DFT results

[SevenNet-0+D3(BJ) (machine-learned potential)] Mg3Zn4O7 in R3m, neutral Mg vacancy (site 2 of 3), 42-atom cell, from the pure elements: formation energy = 8.46 eV
[PET-OMAD-S (machine-learned potential)] rhombohedral BeTiCTe in R3m, neutral vacancy on the Te sublattice, 28 atoms per supercell, pure elements as reference: formation energy = 1.05 eV
[PBE] Zn2TiO4 in P4122, neutral Ti vacancy, 28-atom cell, from the pure elements: formation energy = 13.18 eV
[PBE] tetragonal Mg6CdZnO8 in P4/mmm, neutral Cd-on-Mg antisite defect (site 2 of 3), 32 atoms per supercell, pure elements as reference: formation energy = 4.36 eV
[PBEsol] rhombohedral GaAlAsSb in R3m, neutral vacancy on the Al sublattice, 28 atoms per supercell, pure elements as reference: formation energy = 2.07 eV
[LDA] hexagonal YGa2 in P6/mmm, neutral Ga self-interstitial, supercell size: 24 atoms, chemical potential limit: Y-rich (remark: doubtful: it includes the strain energy of another functional's geometry): formation energy = 1.85 eV
[PBE+D3(BJ)] trigonal In2Ga2SSe3 in P3m1, neutral Ga-on-In antisite defect (next to 1 Ga and 3 S), 32 atoms per supercell, pure elements as reference: formation energy = -0.18 eV
[MACE-MPA-0 (machine-learned potential)] rhombohedral Li4AgCuBi2 in R3m, neutral vacancy on the Cu sublattice, 32 atoms per supercell, pure elements as reference: formation energy = -0.25 eV